First-principles data

TiW3ZrC5 (R3m, #160), -2.4% biaxial strain in the (0001) plane by DFT-PBEsol => average volume per atom 10 Å³ per atom
rock-salt SnTe (Fm-3m, #225) by DFT-PBEsol (remark: doubtful; without LO-TO splitting) => highest phonon wavenumber at q = 0 (without LO–TO splitting) 28 cm-1; vs observed: zone-centre TO phonon 3.2 meV, or 25.8 cm⁻¹ (rock salt, 4 K)